Computed values

Formula, Case, Functional, Bader charge of Ru (ground state) [e], "Bader charge of Ru (with the core hole, counting its charge) [e]"
bare Ru(0001), "surface Ru atom (bonded to 9 Ru, and to Hf of the adsorbate; level with the adsorbate-free surface's top heavy atom) beside intact adsorbed HfF4, coverage 0.99 per nm²", r2SCAN on r2SCAN+rVV10 geometries, -0.40, -0.66